Calculated properties

r2SCAN predicts that Ga8Y3 [#12] has a bulk modulus of 81 GPa.
r2SCAN+SOC predicts that Ta2SnMg2O8 [#15] has a valence spin splitting of 0.00 meV, a valence spin splitting coefficient α of 0.00 eV Å, a conduction spin splitting of 0.00 meV and a conduction spin splitting coefficient α of 0.00 eV Å.
r2SCAN gives Os4CaSi2 [#65] a plasma frequency of 2.27 eV, a rms Fermi velocity of 4.34 ×10⁵ m/s, a resistivity times mean free path of 43.1 ×10⁻¹⁶ Ω m², a lowest plasma frequency of 1.04 eV, a highest plasma frequency of 3.06 eV and a resistivity times mean free path along best axis of 26.0 ×10⁻¹⁶ Ω m².
r2SCAN gives La2Mo2C3 [P21/c] a resistivity times mean free path along worst axis of 42.9 ×10⁻¹⁶ Ω m².
r2SCAN+rVV10 gives Bi2MnRa [#139] a volume of 34.1 Å³ per atom.
r2SCAN gives tetragonal HfF4 an electron density of states mass of 2.6 m_e, an effective density of conduction states at 300 K of 1e+20 per cm³, a distance to the next conduction band of 0.22 eV, a hole mass of 4.3 m_e, a hole density of states mass of 9.0 m_e and an effective density of valence states at 300 K of 6.8e+20 per cm³.
r2SCAN predicts that AuPt3Ca4 [#25] has a resistivity times mean free path along worst axis of 44.4 ×10⁻¹⁶ Ω m².
r2SCAN predicts that HfScAs2 [#166] has a plasma frequency of 5.07 eV, a rms Fermi velocity of 7.06 ×10⁵ m/s, a resistivity times mean free path of 14.2 ×10⁻¹⁶ Ω m², a lowest plasma frequency of 4.87 eV, a highest plasma frequency of 5.17 eV and a resistivity times mean free path along best axis of 13.8 ×10⁻¹⁶ Ω m².
r2SCAN+U predicts that Ti2Mn2LaSr3O12 [#166] has a hole mass (in the ab plane) of 1.2 m_e and a hole mass (along c) of 1.2 m_e.
r2SCAN+U predicts that MnFeF5 [C2/c] has an energy above hull of 17 meV/atom and a density of 3.71 g/cm³.
r2SCAN predicts that Zn4Ga5Al2 [Immm] has a volume of 16.8 Å³ per atom.
r2SCAN gives Ca3P2F [#15] a mean Bader basin volume (Ca) of 14.2 Å³, a mean Bader basin volume (P) of 38.2 Å³ and a mean Bader basin volume (F) of 14.6 Å³.